DFT results

1. In₆GaAs₇ (indium gallium arsenide) (#146), in the In₆GaP₇ lattice: r2SCAN meta-GGA shear modulus (Hill average) 30.63 GPa, Young's modulus (Hill average) 82.83 GPa, elastic constant C11 141.8 GPa, elastic constant C12 72.65 GPa, elastic constant C13 64.95 GPa
2. MnTa3B4 (Pmm2): MACE-MPA-0 (machine-learned potential) shear modulus (Hill average) 182.0 GPa, Young's modulus (Hill average) 450.6 GPa, Poisson's ratio (Hill average) 0.238, longitudinal speed of sound in a polycrystal 6.508 km/s, transverse speed of sound in a polycrystal 3.815 km/s, elastic Debye temperature 572.5 K
3. SrAgTeCl (P4/nmm): PET-OMat-S (machine-learned potential) shear modulus (Hill average) 9.82 GPa, Young's modulus (Hill average) 26.94 GPa, elastic constant C11 66.79 GPa, elastic constant C12 23.34 GPa, elastic constant C13 24.88 GPa, elastic constant C33 41.49 GPa
4. BaHfSe3 (Amm2): PET-MAD-S 1.6 (machine-learned potential) (remark: doubtful: the cell is unstable against strain in DFT) shear modulus (Hill average) 33.42 GPa, Young's modulus (Hill average) 85.57 GPa, Poisson's ratio (Hill average) 0.280, longitudinal speed of sound in a polycrystal 4.107 km/s, transverse speed of sound in a polycrystal 2.271 km/s, elastic Debye temperature 247.1 K
5. Cs₂NaSbO₄ (#82): DFT (PBEsol) shear modulus (Hill average) 6.87 GPa, Young's modulus (Hill average) 19.22 GPa, elastic constant C11 65.37 GPa, elastic constant C12 18.32 GPa, elastic constant C13 27.75 GPa
6. Pb₂Sn₂STe₃ (#123): PET-OMAD-S (machine-learned potential) shear modulus (Hill average) 21.32 GPa, Young's modulus (Hill average) 55.12 GPa, elastic constant C11 72.71 GPa, elastic constant C12 52.77 GPa, elastic constant C13 7.05 GPa, elastic constant C33 119.4 GPa
7. RuSb₄ (ruthenium antimonide) (#20): DFT-LDA shear modulus (Hill average) 52.18 GPa, Young's modulus (Hill average) 132.5 GPa, Poisson's ratio (Hill average) 0.269, longitudinal speed of sound in a polycrystal 4.551 km/s, transverse speed of sound in a polycrystal 2.557 km/s
8. Cs₂SrClI₃ (#71): PET-OMat-S (machine-learned potential) shear modulus (Hill average) 4.73 GPa, Young's modulus (Hill average) 12.42 GPa, Poisson's ratio (Hill average) 0.314, longitudinal speed of sound in a polycrystal 2.233 km/s, transverse speed of sound in a polycrystal 1.164 km/s, elastic Debye temperature 103.7 K
9. Ta₅Co₄Mo intermetallic (#123): PET-OMat-S (machine-learned potential) shear modulus (Hill average) 64.58 GPa, Young's modulus (Hill average) 175.1 GPa, elastic constant C11 287.6 GPa, elastic constant C12 171.6 GPa, elastic constant C13 161.5 GPa, elastic constant C33 259.6 GPa
10. KB₂SbO₆ (#148): DFT (PBEsol) shear modulus (Hill average) 36.36 GPa, Young's modulus (Hill average) 91.15 GPa, elastic constant C11 186.1 GPa, elastic constant C12 35.45 GPa, elastic constant C13 35.37 GPa
11. Sc₄SnTe₃ (scandium tin telluride) (#221), in the Sc₄GeTe₃ lattice: MACE-MPA-0 (machine-learned potential) shear modulus (Hill average) 38.85 GPa, Young's modulus (Hill average) 98.35 GPa, elastic constant C11 175.1 GPa, elastic constant C12 17.46 GPa, elastic constant C44 23.15 GPa, Poisson's ratio (Hill average) 0.266
12. SrWO4 (I41/amd), on the lattice of BaWO4: r2SCAN meta-GGA shear modulus (Hill average) 17.18 GPa, Young's modulus (Hill average) 43.07 GPa, elastic constant C11 53.99 GPa, elastic constant C12 4.47 GPa, elastic constant C13 19.45 GPa
13. La₂CoGa₁₀ intermetallic (#139): MACE-MPA-0 (machine-learned potential) shear modulus (Hill average) 18.43 GPa, Young's modulus (Hill average) 50.78 GPa, elastic constant C11 112.8 GPa, elastic constant C12 39.92 GPa, elastic constant C13 48.54 GPa, elastic constant C33 123.3 GPa
14. VFe₅Al₄ intermetallic (#123): DFT (PBEsol) shear modulus (Hill average) 122.0 GPa, Young's modulus (Hill average) 305.6 GPa, elastic constant C11 342.1 GPa, elastic constant C12 144.3 GPa, elastic constant C13 139.1 GPa, elastic constant C33 319.9 GPa
15. Cs₂NbI₆ (cesium niobium iodide) (#225): DFT (PBEsol) shear modulus (Hill average) 6.50 GPa, Young's modulus (Hill average) 16.57 GPa, elastic constant C11 17.88 GPa, elastic constant C12 9.38 GPa, elastic constant C44 8.65 GPa, Poisson's ratio (Hill average) 0.274
16. CsNa₂AsSe₄ (#121), in the CsNa₂SbSe₄ lattice: DFT (PBEsol) shear modulus (Hill average) 7.53 GPa, Young's modulus (Hill average) 19.40 GPa, elastic constant C11 31.89 GPa, elastic constant C12 13.02 GPa, elastic constant C13 8.36 GPa